First-principles data

rhombohedral LaSc2Ir9 [R-3m] by r2SCAN -> reflectance at 450 nm 63 %, reflectance at 550 nm 66 %, reflectance at 633 nm 66 %, reflectance at 650 nm 66 %